1. (10-11) Mo2Al surface (P-3m1, No. 164), 4.4 Å film: PBEsol electronic density of states near the Fermi level (within about 0.2 eV) 0.911 states/eV per atom
2. RbCuF3, film, in (100) orientation,, about 12 Å thick, with H for the outermost F: r²SCAN (remark: doubtful) degree of spin polarisation around EF -20.82 %